overall reaction RhF6(g) + 3 Zn(C2H5)2(g) → Rh(s) + 3 ZnF2(g) + 3 C2H4(g) + 3 C2H6(g) by RPBE//rev-vdW-DF2 (remark: this method missed its lab check, putting depositions too far uphill) -> electronic reaction energy -8.44 eV, reaction free energy with each gas at 1 bar (200 °C) -11.77 eV, reaction free energy with each gas at 1 bar (300 °C) -12.42 eV, reaction free energy with each gas at 1 bar (400 °C) -13.06 eV
SiH2Cl2 on GaAs(100)(2×2) terminated by As dimers carrying one H per dimer, not dissociated, surface concentration 0.78E14 cm-2 by r2SCAN+rVV10 -> shortest nonbonded distance from adsorbate Si to surface As 3.70 Å, largest change in Si-Cl bond length on adsorption 0.009 Å, largest change in Si-H bond length on adsorption -0.003 Å
TaSi2 (space group P6222, No. 180), unsupported 1.75-nm-thick nanosheet with (0001) faces, made, 8-layer slab by PBEsol on rescaled r2SCAN geometries -> density of states at the Fermi level 0.607 states/(eV atom)
Ge on Hf's site near the interface of monoclinic HfO2(001) on amorphous SiO2, interface 2, 0.5 Å deep in monoclinic HfO2, 7 bonds to O by HISS (remark: one site in one model; includes a wider rearrangement of the stack; the same calculation in HSE06 missed its lab check) -> effective correlation energy U (charge 0) 4.23 eV
wurtzite GaN (space group P63mc, No. 186), Cd-for-Ga substitution adjacent to a Mn-for-Ga substitution, most favourable atomic arrangement for each defect charge by HSE06 (remark: not checked against measurements) -> lowest principal value of the elastic dipole (positive if it expands the crystal) (charge -1, Fermi level at the valence band top) 8.4 eV, middle principal value of the elastic dipole (positive if it expands the crystal) (charge -1, Fermi level at the valence band top) 13.6 eV, highest principal value of the elastic dipole (positive if it expands the crystal) (charge -1, Fermi level at the valence band top) 13.9 eV
a single Mn adatom on Mo(211) by RPBE (remark: the same calculation in r2SCAN+rVV10 missed its lab check on metal adatoms) -> adsorption energy from the free atom (negative if bound) -3.185 eV
NH2O⁻-induced Si–Si bond breaking in SiH(OSiH3)2–SiH3 in water (cluster model for native silicon oxide), 3 additional explicit water molecules, 1 M etchant, associative mechanism by r2SCAN-D4/SMD//B3LYP-D4 (remark: this method missed its lab check) -> Gibbs energy of the reactant complex relative to the separated reactants (25 °C) 26.6 kJ/mol, Gibbs energy of the first intermediate relative to the separated reactants (adduct, 25 °C) -17.6 kJ/mol, Gibbs energy of the second transition state relative to the separated reactants (Si-Si breaks, 25 °C) 13.3 kJ/mol, Gibbs energy of the second intermediate relative to the separated reactants (with the bond broken and a new group on the center, 25 °C) 0.4 kJ/mol, Gibbs energy of the third transition state relative to the separated reactants (H transfer, 25 °C) 7.9 kJ/mol, Gibbs energy of the product complex relative to the separated reactants (25 °C) -113.9 kJ/mol
2H-AlN, C-for-Al substitution, total magnetic moment 0 μB for q = -1 and 1 μB for q = -2, metastable configuration at q = -1 by HISS (remark: it has rearranged away from the named sites; one charge is never the lowest (negative U); such values missed their lab check) -> vertical photoionization energy (electron release from charge -2) 2.84 eV, vertical emission energy if radiative (hole capture at charge -2) 3.78 eV
β-PbF2(111), reaction Pb* + F* + HI(g) → PbI* + HF(g) at a top Pb atom (originally bonded to 7 F), 1.35 nm² cell by ωB97M-V//r2SCAN+rVV10 (remark: not checked against measurements; may include a rearrangement of the surface) -> reaction energy of the ligand's uptake -0.72 eV
α-Al2O3 (space group R-3c), As on O's site, net spin 0 μB at charge +3 and 1 μB at charge +2, in a metastable form at charge +3 by DD-r2SCAN (remark: it has rearranged away from the named sites; one charge is never the lowest (negative U); such barriers missed their lab check, and real ones can be far lower) -> Marcus capture barrier (electron capture at charge +3) 1.60 eV, classical capture barrier from the configuration-coordinate curves (hole capture at charge +2) 0.84 eV, Marcus capture barrier (hole capture at charge +2) 0.30 eV
amorphous In-Ga-Zn oxide (In:Ga:Zn = 1:1:4), In atom (bonded to 6 O; 3.56 Å from the defect) at an O vacancy holding one H (charge -1; as H on metal; the missing O was bonded to 1 Ga and 2 Zn; nearest metals Zn at 1.4 Å, Ga at 1.8 Å, Zn at 2.0 Å, Zn at 3.4 Å and In at 3.6 Å) by HSE06 on r2SCAN geometries (remark: such values missed their lab check, which had only other elements; a learned potential made the glass; it may ionize in a larger cell; metals trap two of the electrons, and in HSE06 such forms are almost never as stable as charge +1) -> quadrupole coupling C_Q of ¹¹⁵In -126 MHz
monolayer of NbOBr2 isostructural with NbOI2, at +2% strain along the halogen-bridged axis with the other axis held, uniform polarization reversal at fixed lattice, at the transition state by r2SCAN+rVV10 (remark: not checked against measurements) -> shortest Nb-O distance (Nb with 6 neighbors) 1.83 Å, longest Nb-O distance (Nb with 6 neighbors) 2.04 Å, shortest Nb-Br distance (Nb with 6 neighbors) 2.59 Å, longest Nb-Br distance (Nb with 6 neighbors) 2.69 Å
β-Si3N4, missing N atom adjacent to an interstitial H atom, N site in a shell of 3 Si, mean radius 1.73 Å, charge states +1 and 0 with net moments of 1 μB and 0 μB respectively, the +1 state being metastable by r2SCAN (remark: one charge is never the lowest (negative U); such values missed their lab check) -> effective phonon energy (charge +1, along the +1/0 configuration coordinate) 33 meV, relaxation energy (charge 0, from the geometry of charge +1) 1.64 eV, Huang Rhys factor (charge 0, from the geometry of charge +1) 33, effective phonon energy (charge 0, along the +1/0 configuration coordinate) 46 meV, emission width at 0 K (electron capture at charge +1) 0.66 eV
gaseous AlCl2(Me-amd), name: dichloro(N,N'-dimethylacetamidinato)aluminium by binary-encounter-Bethe (BEB) theory on G0W0 levels//ωB97X-D3(BJ) (remark: not checked against measurements) -> electron-impact ionization rate coefficient (Maxwellian electrons, kT = 2 eV) 5.5e-16 m³/s, electron-impact ionization rate coefficient (Maxwellian electrons, kT = 3 eV) 4.7e-15 m³/s, electron-impact ionization rate coefficient (Maxwellian electrons, kT = 5 eV) 3.2e-14 m³/s, electron-impact ionization rate coefficient (Maxwellian electrons, kT = 10 eV) 1.7e-13 m³/s
non-crystalline SiO2 with 1 mol of OH per 6 mol of Si (simulation cell Si36O75H6), reaction Si-O + CH3OH → Si-OCH3 + H-O of one molecule with one Si-O bond, one scissile bond of 1.63 Å selected for a low-lying transition state, with 4 O around the target Si and 2 Si around the leaving O, whose other bond is at 136° to it by PBE0-D3(BJ) on r2SCAN+rVV10 geometries (remark: the same calculation in r2SCAN+rVV10 missed its lab check on reaction energies; the glass is a bond-switching model) -> reaction energy (from the free gas and the empty glass, negative if favourable) -0.14 eV
Hf0.5Zr0.5O2/SiO2 on Si(001), O atom (bonded to 1 Si at 1.61 Å and 1 Zr at 1.97 Å with an angle of 125°; 5.1 Å from the defect's centre; 2.2 Å into the amorphous SiO2 from the SiO2/Hf0.5Zr0.5O2 interface nearest the channel's lower face) at interstitial H (charge -1; 1.8 Å into the amorphous SiO2 from the SiO2/Hf0.5Zr0.5O2 interface nearest the channel's lower face) in a stack by HSE06 ΔSCF (remark: atoms' shifts narrowly missed their lab check; one small model of the interface) -> core-level O 1s binding-energy shift (relative to the mean line inside the amorphous SiO2 on the channel's upper face without the defect) -1.86 eV
amorphous In-Zn-O with In:Zn = 1:3, In atom (with a share of the trapped electrons; neighbours O at 2.16, 2.21, 2.25 and 2.45 Å; nearest metal In at 2.89 Å; 2.93 Å from the defect) at interstitial H (charge -1; as a hydroxyl; nearest metals Zn at 2.4 Å, Zn at 2.9 Å, In at 2.9 Å, Zn at 2.9 Å and In at 3.0 Å) by HSE06 ΔSCF on r2SCAN geometries (remark: not checked against measurements; a learned potential made the glass; it may ionize in a larger cell; metals trap two of the electrons, and in HSE06 such forms are almost never as stable as charge +1; includes a lasting rearrangement of the glass; without the cell's charged background, about 0.2 eV higher per unit of positive charge) -> core-level In 3d binding-energy shift (relative to its element's mean in the defect-free film) -0.74 eV
MoP (space group P-6m2, No. 187), vacancy-mediated Ca diffusion, substitutional on the Mo site, paired with a Mo vacancy, chemical potentials limited by the elemental phases or spontaneous vacancy formation, competing compounds neglected by PBEsol on r2SCAN geometries (remark: the same calculation in r2SCAN missed its lab check; a structure wasn't relaxed in its final electronic state; diffusion in real samples may be far faster) -> activation energy of diffusion with equilibrium vacancies (Mo-rich) 6.27 eV, activation energy of diffusion with equilibrium vacancies (P-rich) 4.75 eV
bare Au(111) surface, ordered monolayer of the carboxylic acid C12H25NO2 (R-COOH → RCOO* + ½ H2, R = 11-aminoundecyl), Γ = 4.58 molecules nm⁻², 1/cell by BEEF-vdW on rev-vdW-DF2 geometries (remark: this kind of calculation missed its lab check; such changes were mostly too negative; without the herringbone reconstruction) -> change in work function on coating -0.59 eV
one substitutional nickel atom on the titanium sublattice 2.8 Å beneath the Si/Ti-terminated (131) facet of TiSi2 in the C54 structure, a < b < c setting by rev-vdW-DF2 (remark: this method missed its lab check on pure metals) -> substitution energy (Ni taken from ferromagnetic solid Ni, Ti returned to solid Ti) 1.91 eV, segregation energy (from the like site 4.6 Å deep, negative if this site is favored) 0.15 eV
quartz (SiO2) (space group P3221, No. 154), C-for-O substitution adjacent to an interstitial Li atom, total magnetic moment 2 μB for q = +1 and 1 μB for q = 0, metastable configuration at q = +1 by DD-r2SCAN + one-dimensional multiphonon theory with HSE06 coupling (remark: the pair isn't bound at some charges; depends on where the coupling is taken; such values missed their lab check badly, and real capture can be far faster) -> direct multiphonon capture cross-section at 300 K (hole capture at charge 0) 1.5e-20 cm²
H–Si(110) (one Si–H bond per top-layer atom), F atom (bonded to Si of the surface; accepting an H bond from N) of reacted NF3 (split into F2HN (with H from the slab, with no bond to the surface) and F (on Si)), surface coverage 0.80 nm⁻² by PBEsol ΔSCF on r2SCAN+rVV10 geometries (remark: other products may be lower) -> core-level F 1s binding energy (from the vacuum level of the adsorbate-free surface, calibrated to one measured line) 690.37 eV
bulk SnF4 (space group I4/mmm), etch reaction SnF4(s) + 2 CH3OH(g) → SnF2(OCH3)2(g) + 2 HF(g) by ωB97M-V//r2SCAN+rVV10 (remark: only r2SCAN+rVV10 has a lab check's verdict) -> overall reaction energy per atom removed 2.43 eV
O interstitial near the interface between Al2O3 and As-terminated In0.5Ga0.5As(001), 0.2 Å into the In0.5Ga0.5As from interface 1, the upper As-terminated (001) face of In0.5Ga0.5As against Al2O3, bonded to 1 Al + 1 As at charge +2, bonded to 1 Al + 1 As at charge 0 by HSE06 (remark: one site in one model; includes a wider rearrangement of the stack; this method missed its lab check) -> effective correlation energy U (charge +1) -0.13 eV
amorphous In-Ga-Zn oxide (In:Ga:Zn = 1:2:1), O atom (bonded to 2 Ga and 1 Zn; 3.17 Å from the defect) at an O vacancy holding two H (charge +2; as one H on metal and a hydroxyl; the missing O was bonded to 1 In, 1 Ga and 1 Zn; nearest metals Zn at 1.9 Å, Ga at 2.1 Å, In at 2.9 Å, Ga at 3.3 Å and Ga at 3.3 Å) by r2SCAN (remark: such values missed their lab check; a learned potential made the glass) -> quadrupole coupling C_Q of ¹⁷O 5.11 MHz, field-gradient asymmetry η 0.05
monoclinic HfO2, Os-for-Hf substitution, charge +2, spin 1, about C1 symmetry, nucleus: Hf with 7 O at 2.02 to 2.23 Å, 3.44 Å from the atom with the most spin by PBEsol on HSE06 geometries (remark: hardly checked against measurements for such a metal; the isotropic part lacks core polarization) -> isotropic ¹⁷⁷Hf hyperfine coupling a 9.02 MHz, axial ¹⁷⁷Hf hyperfine coupling b (A∥ = a + 2b) 1.03 MHz
gas-phase dissociation P(iPr)3⁺ → P(iPr)2 + iPr⁺ by ωB97M-V//ωB97X-D3(BJ) (remark: not checked against measurements) -> dissociation energy at 0 K 2.76 eV
hexagonal La2O3 (space group P-3m1), Hf on La's site next to Sr on La's site, charge +1, spin 1/2, about C1 symmetry, nucleus: Sr with 6 O at 2.41 to 2.76 Å, part of the defect, 5.46 Å from the atom with the most spin by PBEsol on HSE06 geometries (remark: a lower, rearranged state exists; the isotropic part lacks core polarization) -> isotropic ⁸⁷Sr hyperfine coupling a 0.15 MHz, axial ⁸⁷Sr hyperfine coupling b (A∥ = a + 2b) -0.02 MHz
Ta2Si (space group I4/mcm, No. 140), unsupported 1.76-nm-thick nanosheet with (101) faces, made, 27-atomic-layer slab, Ta-terminated on both sides, unrelaxed spacing of 0.34 Å to the subsurface Si layer by r2SCAN (remark: this method missed its lab check on elements' work functions) -> work function 3.99 eV
AlH on Al/Cu-terminated η2-CuAl(001) (axis setting b < c < a) by RPBE//rev-vdW-DF2 (remark: the same calculation in rev-vdW-DF2 missed its lab check) -> formation energy (against Al(s) and H2(g)) -0.04 eV
Cu (space group Fm-3m, No. 225), Co_Cu–F_Cu defect pair, 108-site supercell, r = 4.05 Å, lattice-site spacing 3.57 Å, no neighbours of the host in common by r2SCAN -> shortest F-Cu distance 2.23 Å, displacement of F off the lattice site 0.49 Å
gas-phase ligand exchange between RhH2F4 and AlH3 to form RhH3F3 and AlH2F by PW6B95-D3(BJ)//ωB97X-D3(BJ) (remark: not checked against measurements; a species has a lower, rearranged form; a species is a high-lying quartet, not what would really form) -> reaction enthalpy at 298 K -315.1 kJ/mol